Computed values

Within r2SCAN+rVV10, Ir(111) slab, initially bare, with H surface coverage of 11.8 atoms per square nanometre (surface unit cell of 0.76 nm²) is found to have a number of broken back bonds in the cell of 0.0.
the reaction MoOBr2* → MoBr2* + O* on Si-terminated Mo3Si(110) was studied in RPBE//rev-vdW-DF2, where its activation barrier from the adsorbed reactant equals 0.43 eV.